amorphous In-Ga-Zn-O (In:Ga:Zn = 3:2:1), O atom (bonded to 4 In; 3.00 Å from the defect) at an O vacancy holding one H (charge +1; as H on metal; the missing O was bonded to 3 In and 1 Ga; nearest metals In at 2.1 Å, In at 2.3 Å, In at 2.3 Å, Ga at 2.4 Å and Ga at 3.7 Å)
functional: r2SCAN meta-GGA
remark: such values missed their lab check; a learned potential made the glass
quadrupole coupling C_Q of ¹⁷O: -1.66 MHz
field-gradient asymmetry η: 0.48

amorphous oxide of Ga and Zn in the atomic ratio 5:1, O atom (bonded to 3 Ga and 1 Zn; 3.90 Å from the defect) at interstitial H (charge +1; as a hydroxyl; nearest metals Ga at 2.4 Å, Ga at 2.5 Å, Ga at 2.7 Å, Ga at 3.1 Å and Ga at 3.4 Å)
functional: LAK on r2SCAN geometries
remark: such values missed their lab check; a learned potential made the glass; includes a lasting rearrangement of the glass
quadrupole coupling C_Q of ¹⁷O: 3.49 MHz

amorphous In-Ga-Zn-O (In:Ga:Zn = 1:4:1), O atom (bonded to 1 In, 1 Ga and 1 Zn; 3.45 Å from the defect) at an O vacancy (charge 0; the missing O was bonded to 3 Ga; nearest metals Ga at 1.4 Å, Ga at 1.7 Å, Ga at 2.4 Å, Ga at 3.5 Å and In at 3.6 Å)
functional: r2SCAN meta-GGA
remark: such values missed their lab check; a learned potential made the glass
quadrupole coupling C_Q of ¹⁷O: 5.44 MHz
field-gradient asymmetry η: 0.42